Calculated properties

1. reaction Rh(EtCp)(cod)* → Rh(EtCp)* + cod* on Rh(211) precovered with 7.9 O per nm², 1.78 nm² cell, cod: 1,5-cyclooctadiene: harmonic transition-state theory on r²SCAN+rVV10//rev-vdW-DF2 (remark: the same calculation in rev-vdW-DF2 missed its lab check on clean surfaces' barriers; the layer rearranges into a higher form than its reference, and a lower one may exist; DFT didn't follow the whole path; the slab's lower magnetic state isn't used; may be too fast, as any rise to the separated fragments isn't counted) log10 of the forward rate constant in s⁻¹ at 200 °C -0.9, log10 of the forward rate constant in s⁻¹ at 300 °C 1.7, log10 of the forward rate constant in s⁻¹ at 400 °C 3.6, log10 of the reactive uptake coefficient at 300 °C, excluding site blocking by the layer -0.7
2. hydrogen loss from adsorbed CH₃CH(CH₃)OH (CH₃CH(CH₃)OH* → CH₃CH(CH₃)O* + H*) on the Ru(0001) slab carrying 1.9 preadsorbed C5H4Me groups per nm², 1.59 nm² cell: harmonic transition-state theory on optB88-vdW//rev-vdW-DF2 (remark: the same calculation in rev-vdW-DF2 missed its lab check on clean surfaces' barriers; may be too fast, as any rise to the separated fragments isn't counted) log10 of the forward rate constant in s⁻¹ at 200 °C 8.2, log10 of the forward rate constant in s⁻¹ at 300 °C 9.0, log10 of the forward rate constant in s⁻¹ at 400 °C 9.6
3. surface step MoOCl₄* + Si* → MoOCl₃* + SiCl* on the Si-terminated tetragonal MoSi₂(112) surface carrying 16.9 preadsorbed Si per nm², 1.24 nm² cell: harmonic transition-state theory on rev-vdW-DF2 (remark: this method missed its lab check on clean surfaces' barriers; the surface itself rearranges; the layer rearranges into a lower form than its reference; the layer has a lower arrangement that the search missed; the barrier may be too high, as the path starts above the reactants' lowest state; the barrier may be too low, as DFT didn't follow the whole path; DFT didn't follow the whole path; may be too fast, as any rise to the separated fragments isn't counted) log10 of the forward rate constant in site⁻¹ s⁻¹ at 200 °C and unit coverages -0.3, log10 of the forward rate constant in site⁻¹ s⁻¹ at 300 °C and unit coverages 2.2, log10 of the forward rate constant in site⁻¹ s⁻¹ at 400 °C and unit coverages 3.9
4. reaction MoCp2Cl2* → MoCpCl2* + (Cp)* on Mo(110) precovered with 14.3 Zn per nm², 1.75 nm² cell: harmonic transition-state theory on rev-vdW-DF2 (remark: this method missed its lab check on clean surfaces' barriers; the path may rise further; only an estimate, as no saddle converged; may be too fast, as any rise to the separated fragments isn't counted) log10 of the forward rate constant in s⁻¹ at 200 °C -2.5, log10 of the forward rate constant in s⁻¹ at 300 °C 0.3, log10 of the forward rate constant in s⁻¹ at 400 °C 2.3, log10 γ at 300 °C, γ = reaction probability per gas-surface collision -6.5
5. the reaction iPr-amd* → CH3CH(CH3)NC(CH2)NCH(CH3)CH3* + H* on Al/Cu-terminated η2-CuAl(001) (axes b < c < a), iPr-amd: N,N'-diisopropylacetamidinate: harmonic transition-state theory on optB88-vdW//rev-vdW-DF2 (remark: the same calculation in rev-vdW-DF2 missed its lab check on barriers) log10 of the forward rate constant in s⁻¹ at 200 °C 0.0, log10 of the forward rate constant in s⁻¹ at 300 °C 2.2, log10 of the forward rate constant in s⁻¹ at 400 °C 3.8, log10(k_rev/s⁻¹) at 300 °C, per site at unit coverages 4.7
6. reaction Zr(N(CH3)2)3(Cp)* → Zr(N(CH3)2)3* + (Cp)* on Al-terminated D023-ZrAl3(110): harmonic transition-state theory on r²SCAN+rVV10//rev-vdW-DF2 (remark: the same calculation in rev-vdW-DF2 missed its lab check on barriers; only an estimate, as no saddle converged) log10 of the forward rate constant in s⁻¹ at 200 °C 1.0, log10 of the forward rate constant in s⁻¹ at 300 °C 3.3, log10 of the forward rate constant in s⁻¹ at 400 °C 4.9, log10(k_rev/s⁻¹) at 300 °C, per site at unit coverages -4.3, log10 γ at 300 °C, γ = reaction probability per gas-surface collision -2.8
7. the reaction CH3CH2C* → CH3CHC* + H* on Al/Cu-terminated θ-CuAl2(101): harmonic transition-state theory on rev-vdW-DF2 (remark: this method missed its lab check on barriers) log10 of the forward rate constant in s⁻¹ at 200 °C 3.6, log10 of the forward rate constant in s⁻¹ at 300 °C 5.2, log10 of the forward rate constant in s⁻¹ at 400 °C 6.3, log10(k_rev/s⁻¹) at 300 °C, per site at unit coverages 4.2
8. NH₃* → NH₂* + H* on Ir(111) already carrying 7.8 × 10¹⁴ CO/cm², 1.03 nm² cell: harmonic transition-state theory on r²SCAN+rVV10//rev-vdW-DF2 (remark: the same calculation in rev-vdW-DF2 missed its lab check on clean surfaces' barriers; the layer rearranges into a higher form than its reference, and a lower one may exist) log10 of the forward rate constant in s⁻¹ at 200 °C -0.3, log10 of the forward rate constant in s⁻¹ at 300 °C 2.1, log10 of the forward rate constant in s⁻¹ at 400 °C 3.8, log10(k_rev/s⁻¹) at 300 °C, per site at unit coverages 4.3, log10 of the reactive uptake coefficient at 300 °C, excluding site blocking by the layer -5.5
9. CH₂CH₂N(CH₂)CH₂(ads) → CH₂CHN(CH₂)CH₂(ads) + H(ads) on Al-terminated Ni₂Al₃(10-11): harmonic transition-state theory on rev-vdW-DF2 (remark: this method missed its lab check on barriers) log10 of the forward rate constant in s⁻¹ at 200 °C 4.0, log10 of the forward rate constant in s⁻¹ at 300 °C 5.6, log10 of the forward rate constant in s⁻¹ at 400 °C 6.8, log10(k_rev/s⁻¹) at 300 °C, per site at unit coverages 5.0
10. reaction Hf(CH3O)(MeCp)2(CH3)* → Hf(CH3O)(MeCp)2* + CH3* on Hf/N-terminated HfN(100): harmonic transition-state theory on RPBE//rev-vdW-DF2 (remark: DFT didn't follow the whole path; the reactant is unbound in this method, so this means little) log10 of the forward rate constant in s⁻¹ at 200 °C 1.6, log10 of the forward rate constant in s⁻¹ at 300 °C 3.4, log10 of the forward rate constant in s⁻¹ at 400 °C 4.7
11. reaction CO* → C* + O* on Si-terminated NbSi2(10-12) precovered with 11.7 O per nm², 1.53 nm² cell: harmonic transition-state theory on rev-vdW-DF2 (remark: this method missed its lab check on clean surfaces' barriers; the surface itself rearranges; the layer rearranges into a higher form than its reference, and a lower one may exist; the layer has a lower arrangement that the search missed; may include a further rebuilding of the surface) log10 of the forward rate constant in s⁻¹ at 200 °C 8.6, log10 of the forward rate constant in s⁻¹ at 300 °C 9.1, log10 of the forward rate constant in s⁻¹ at 400 °C 9.5
12. the reaction Rh(CH2CHCH2)(CO)2* → Rh(CH2CHCH2)(CO)* + CO* on Si-terminated MnP-type RhSi(011) (axes b < a < c) precovered with 3.8 CH2CHCH2 per nm², 1.58 nm² cell: harmonic transition-state theory on rev-vdW-DF2 (remark: this method missed its lab check on clean surfaces' barriers; the layer has a lower arrangement that the search missed; the layer rearranges into a higher form than its reference, and a lower one may exist; may be too fast, as any rise to the separated fragments isn't counted) log10 of the forward rate constant in s⁻¹ at 200 °C 10.9, log10 of the forward rate constant in s⁻¹ at 300 °C 11.5, log10 of the forward rate constant in s⁻¹ at 400 °C 11.9
13. SiI₂N(CH₃)₂* → SiIN(CH₃)₂* + I* on the Si/Ti-terminated C54-TiSi₂(131) surface (lattice parameters a < b < c): harmonic transition-state theory on RPBE//rev-vdW-DF2 (remark: an adsorbate has partly split; no saddle was found on the path) log10 of the forward rate constant in s⁻¹ at 200 °C 12.9, log10 of the forward rate constant in s⁻¹ at 300 °C 13.0, log10 of the forward rate constant in s⁻¹ at 400 °C 13.1
14. the reaction Ni(tmeda)Cl2* + AlH2* → Ni(tmeda)Cl* + AlH2Cl* on Al-terminated NiAl(100), tmeda: tetramethylethylenediamine: harmonic transition-state theory on RPBE//rev-vdW-DF2 (remark: the barrier may be too low, as DFT didn't follow the whole path; the barrier may be far too high, as the path may not begin at the reactant's lowest pose) log10 of the forward rate constant in site⁻¹ s⁻¹ at 200 °C and unit coverages 8.2, log10 of the forward rate constant in site⁻¹ s⁻¹ at 300 °C and unit coverages 9.2, log10 of the forward rate constant in site⁻¹ s⁻¹ at 400 °C and unit coverages 9.9, log10(k_rev/s⁻¹) at 300 °C, per site at unit coverages 6.7
15. the reaction SiHCl3* → SiHCl2* + Cl* on Ru/Si-terminated CsCl-type RuSi(110) precovered with 12.3 O per nm², 0.97 nm² cell: harmonic transition-state theory on rev-vdW-DF2 (remark: this method missed its lab check on clean surfaces' barriers; the surface itself rearranges; the layer rearranges into a lower form than its reference; the layer has a lower arrangement that the search missed; the barrier may be too high, as the path starts above the reactants' lowest state; counts from the reactant's rearranged layer; the top may be too high, as its layer is in a higher form than the reactant's; the search may have missed a lower arrangement of the layer; may include a further rebuilding of the surface) log10 of the forward rate constant in s⁻¹ at 200 °C -20.2, log10 of the forward rate constant in s⁻¹ at 300 °C -14.6, log10 of the forward rate constant in s⁻¹ at 400 °C -10.7
16. the reaction RuF5* + AlCl3* → AlCl3F* + RuF4* on Al/Ru-terminated RuAl(110): harmonic transition-state theory on RPBE//rev-vdW-DF2 (remark: the path may rise further; only an estimate, as no saddle converged; further bonds break past the saddle) log10 of the forward rate constant in site⁻¹ s⁻¹ at 200 °C and unit coverages 8.6, log10 of the forward rate constant in site⁻¹ s⁻¹ at 300 °C and unit coverages 9.3, log10 of the forward rate constant in site⁻¹ s⁻¹ at 400 °C and unit coverages 9.8, log10(k_rev/s⁻¹) at 300 °C, per site at unit coverages -1.5
17. elementary step Si₃H₈* → SiH₃SiHSiH₃* + H* on CoSi(100) (Co/Si termination) precovered with 1.9 cyclopentadienyl (Cp) per nm², 1.56 nm² cell: harmonic transition-state theory on optB88-vdW//rev-vdW-DF2 (remark: the same calculation in rev-vdW-DF2 missed its lab check on clean surfaces' barriers; an adsorbate has partly split; an adsorbed state may be short-lived; it may split as it lands) log10 of the forward rate constant in s⁻¹ at 200 °C 10.5, log10 of the forward rate constant in s⁻¹ at 300 °C 11.0, log10 of the forward rate constant in s⁻¹ at 400 °C 11.4
18. bond scission in adsorbed SiFI2 yielding SiI2* + F* on the Ni/Si termination of NiSi(010) (Miller indices for b < a < c): harmonic transition-state theory on r²SCAN+rVV10//rev-vdW-DF2 (remark: the same calculation in rev-vdW-DF2 missed its lab check on barriers; further bonds break past the saddle) log10 of the forward rate constant in s⁻¹ at 200 °C 5.8, log10 of the forward rate constant in s⁻¹ at 300 °C 7.0, log10 of the forward rate constant in s⁻¹ at 400 °C 7.8, log10(k_rev/s⁻¹) at 300 °C, per site at unit coverages -0.8
19. SiH₂(CH₃)₂* dissociation to SiH(CH₃)₂* + H* at the (0001) surface of cobalt: harmonic transition-state theory on optB88-vdW//rev-vdW-DF2 (remark: the same calculation in rev-vdW-DF2 missed its lab check on barriers; it probably has a faster way to split; no saddle was found on the path; further bonds break past the saddle) log10 of the forward rate constant in s⁻¹ at 200 °C 13.0, log10 of the forward rate constant in s⁻¹ at 300 °C 13.1, log10 of the forward rate constant in s⁻¹ at 400 °C 13.1, log10(k_rev/s⁻¹) at 300 °C, per site at unit coverages 1.2, log10 γ at 300 °C, γ = reaction probability per gas-surface collision 0.0
20. the reaction TiCp2* + H* → Ti(Cp)* + CpH* on Si-terminated TiSi(210) (axes b < c < a): harmonic transition-state theory on optB88-vdW//rev-vdW-DF2 (remark: the same calculation in rev-vdW-DF2 missed its lab check on barriers; the surface itself rearranges; the path may rise further; a lower minimum lies just before the saddle; only an estimate, as no saddle converged) log10 of the forward rate constant in site⁻¹ s⁻¹ at 200 °C and unit coverages -3.2, log10 of the forward rate constant in site⁻¹ s⁻¹ at 300 °C and unit coverages -0.4, log10 of the forward rate constant in site⁻¹ s⁻¹ at 400 °C and unit coverages 1.6
21. dissociation of CH₂CCHC* into CHCCHC* and H* on the Si-terminated HfSi(210) surface (lattice parameters b < c < a): harmonic transition-state theory on optB88-vdW//rev-vdW-DF2 (remark: the same calculation in rev-vdW-DF2 missed its lab check on barriers) log10 of the forward rate constant in s⁻¹ at 200 °C -0.5, log10 of the forward rate constant in s⁻¹ at 300 °C 1.9, log10 of the forward rate constant in s⁻¹ at 400 °C 3.6, log10(k_rev/s⁻¹) at 300 °C, per site at unit coverages 6.9
22. reaction WO2Cl2* + Si* → WO2Cl* + SiCl* on Si-terminated tetragonal WSi2(112) precovered with 12.9 O per nm², 1.24 nm² cell: harmonic transition-state theory on RPBE//rev-vdW-DF2 (remark: the surface itself rearranges; an adsorbed state may be short-lived; it may split as it lands; the layer rearranges into a higher form than its reference, and a lower one may exist; the barrier may be far too high, as the path may not begin at the reactant's lowest pose; may include a further rebuilding of the surface; only an estimate, as no saddle converged) log10 of the forward rate constant in site⁻¹ s⁻¹ at 200 °C and unit coverages -29.2, log10 of the forward rate constant in site⁻¹ s⁻¹ at 300 °C and unit coverages -22.1, log10 of the forward rate constant in site⁻¹ s⁻¹ at 400 °C and unit coverages -17.2
23. reaction Al(C2H5)3* → Al(C2H5)2* + C2H5* on Al-terminated γ-TiAl(110) precovered with 6.6 I per nm², 1.37 nm² cell: harmonic transition-state theory on optB88-vdW//rev-vdW-DF2 (remark: the same calculation in rev-vdW-DF2 missed its lab check on clean surfaces' barriers; the surface itself rearranges; may include a further rebuilding of the surface; only an estimate, as no saddle converged; may be too fast, as any rise to the separated fragments isn't counted) log10 of the forward rate constant in s⁻¹ at 200 °C -5.5, log10 of the forward rate constant in s⁻¹ at 300 °C -2.7, log10 of the forward rate constant in s⁻¹ at 400 °C -0.7, log10 of the reactive uptake coefficient at 300 °C, excluding site blocking by the layer -12.7